Simulation summary

Formula & System & Method & Remark & Sphere-integrated magnetic moment on the Cl after 8.38 fs [Bohr magnetons] & Sphere-integrated magnetic moment on the Cl after 17.32 fs [Bohr magnetons] & Sphere-integrated magnetic moment on the Cl after 26.32 fs [Bohr magnetons] & Sphere-integrated magnetic moment on the Cl after 36.82 fs [Bohr magnetons] & Sphere-integrated magnetic moment on the Cl after 48.82 fs [Bohr magnetons] & Sphere-integrated magnetic moment on the Cl after 62.32 fs [Bohr magnetons] \\
\hline
a-HfO$_{2}$ with 6.7 OH per nm², modified by swapping OH for Cl at 5.0 per nm² & recoil ejection of Cl from the surface, kick along the outward normal to the Cl atom, which has 3 Cl-Hf bonds to the surface and lies 2.01 Å below the highest atom, 1.19 nm² cell at 0 K, one trajectory after a recoil of 7.69 eV & r2SCAN molecular dynamics & the fragment may still share charge with the slab where its flight was stopped; a learned potential made the glass & 0.00 & 0.00 & 0.00 & 0.00 & 0.00 & 0.00 \\